Crystal, Symmetry, Functional, Calculated energy gap [eV]
CaTa2S4, Pnnm, DFT-HSE06, 0.85